SiO2 [Cc], Al on Si's site, site 4a at 0 0.13 0 by r²SCAN with HSE06 band edges (remark: further charges may be stable) → zero-phonon line for electron capture in charge state 0 4.72 eV, Franck–Condon shift for electron capture at charge 0 1.45 eV, average vibrational quantum for electron capture by a centre of charge 0 89 meV, lower limit of the Huang-Rhys parameter for electron capture at q = 0 16.4, classical barrier for nonradiative electron capture in the 0 charge state 1.83 eV, PL peak position for radiative electron capture by the 0 charge state 3.27 eV
CaMg3SiN4 [I4_1/a], aluminum replacing magnesium (Al_Mg), 16f (0.03, 0.09, 0.56) by DFT-HSE06 → trap level Et − Ev (+1/0) 3.54 eV, trap depth Ec − Et (+1/0) 0.17 eV, trap level Et − Ev (0/-1) 3.69 eV, trap depth Ec − Et (0/-1) 0.01 eV
(0 1 0)-oriented Ca2Ir5B4 surface [Fmmm], terminated by half a plane of Ca2Ir over 2 B by DFT-r2SCAN → E_vac − EF 3.39 eV
Ag2HgGeS4 [I-42m], Hg vacancy, in the growth that favours it most by r²SCAN with HSE06 band edges (remark: further charges may be stable) → formation energy at the VBM for charge state +2 1.29 eV, formation energy at the VBM for charge state 0 1.63 eV, formation energy at the VBM for charge state -1 2.25 eV, formation energy at the VBM for charge state -2 2.55 eV
BaSi4O9 [P321], O vacancy, site 6g at 0.11 0.79 0.33 by r²SCAN with HSE06 band edges → trap level Et − Ev (+2/0) 3.50 eV, trap depth Ec − Et (+2/0) 2.95 eV, trap level Et − Ev (0/-1) 5.98 eV, trap depth Ec − Et (0/-1) 0.48 eV, trap level Et − Ev (-1/-2) 6.36 eV, trap depth Ec − Et (-1/-2) 0.09 eV
zinc-blende GaP, vacancy-hydrogen pair (V_P–H_i) by DFT-HSE06 (remark: v_P–H_i(-2) can rearrange into a lower defect; v_P–H_i can rearrange into a lower defect) → trap level Et − Ev (-1/-2) 1.68 eV, trap depth Ec − Et (-1/-2) 0.56 eV
ZrRh3B [Pm-3m], (111) surface, ending in ZrRh3 over B and, on the other side, ending in B over ZrRh3 by DFT-r2SCAN → mean surface energy γ 2.28 J m-2, mean surface stress (fxx + fyy)/2 (tension positive) 2.5 N/m
ferroelectric LiNbO3 [R3c], W on Nb's site by DFT-HSE06 → no-phonon line energy for hole trapping by the defect in charge state 0 4.17 eV, Franck-Condon shift dFC for capture of a hole by a center of charge 0 1.02 eV, average vibrational quantum for hole capture by a center of charge 0 86 meV, lower limit of the Huang-Rhys parameter for hole capture at q = 0 11.8, classical barrier ΔEb for non-radiative hole capture in the 0 charge state 2.45 eV, luminescence peak if a centre of charge 0 captures a hole radiatively 3.15 eV